Crystal & System & Functional & Remark & IP [eV] \\
\hline
CrO$_{6}$W & two-dimensional crystal, on the lattice of WMoO6 & PBEsol & doubtful & 8.89 \\
MoSSe & two-dimensional crystal, +3% biaxial strain in its plane & HSE06@PBE & doubtful & 5.46 \\
In$_{6}$SSe$_{5}$ & two-dimensional crystal, +1% biaxial strain in its plane & r2SCAN & - & 6.19 \\
Br$_{2}$Zr & two-dimensional crystal, on the lattice of ZrI2 & HSE06@PBE & - & 4.33 \\
GeSb$_{2}$Se$_{4}$ & two-dimensional crystal & MS2 & doubtful & 4.91 \\
S$_{2}$Sn & two-dimensional crystal, +3% biaxial strain in its plane & LDA & - & 7.10 \\
AsMn$_{2}$PS$_{6}$ & two-dimensional crystal, +6% biaxial strain in its plane & r2SCAN & doubtful & 6.19 \\
SnGeS4 & sheet, -1% uniaxial strain in its plane, at right angles to a shortest lattice vector & MS2 & - & 6.85 \\
Ti2N2FBr & sheet & PBEsol & doubtful & 6.48 \\
CdTeMoO6 & sheet, +3% uniaxial strain in its plane, at right angles to a shortest lattice vector & r2SCAN & - & 8.35 \\
Mo$_{3}$SSe$_{7}$W & two-dimensional crystal, +1% biaxial strain in its plane & PBE+SOC & doubtful & 5.35 \\
PbSe & sheet & HSE03 & - & 4.58 \\
ordered GeS$_{0.5}$Se$_{0.5}$ & two-dimensional crystal & LDA & - & 4.47 \\
HfSe$_{2}$ & two-dimensional crystal & PBE & - & 5.58 \\
GaSe & two-dimensional crystal, +1.6% biaxial strain in its plane & HSE06@PBE & - & 6.24 \\
BiSbSeTe$_{2}$ & two-dimensional crystal, +3% uniaxial strain along a shortest lattice vector, other dimensions held & HSE06@PBE & - & 5.46 \\
MoSeTe & two-dimensional crystal & HSE06 & doubtful: the step to a band edge, which was taken from another method's bands, may not hold here & 4.32 \\
GeSe & two-dimensional crystal, +4.8% uniaxial strain along a shortest lattice vector & PBEsol & doubtful: the k-points may have missed a band edge, or a crossing of bands & 4.37 \\
SnSiS2Se2 & sheet & PBEsol+D3(BJ) & doubtful & 5.54 \\
MoTe$_{2}$ & two-dimensional crystal & r2SCAN+rVV10 & - & 5.08 \\
CdI$_{2}$ & two-dimensional crystal & LDA & - & 6.35 \\
C$_{2}$CoN$_{2}$S$_{2}$ & two-dimensional crystal & PBE & - & 4.82 \\
InSe & two-dimensional crystal & PBEsol & - & 6.00 \\
PtPI & sheet, +4% biaxial strain in its plane & r2SCAN & doubtful & 4.55 \\